DFT results

α-cristobalite SiO2(101) with a single-silanol density of 4.9 nm⁻², band of the symmetric Si-N stretch of N bonded to two C and Si (mixed with the symmetric N-C stretch of CH3 bonded to N; one mode per cell) at the reacting site after the step O-SiMe3* + SiH(NMe2)3 → O-SiH(NMe2)2* + SiMe3(NMe2) (earlier: SiMe3(NMe2) binds at O-H and loses NMe2 as HNMe2), supercell cross-section 1.6 nm² by rev-vdW-DF2 (remark: not checked against measurements; the product may have lower forms) → I_IR per cell (E ⊥ surface) 0.6 km/mol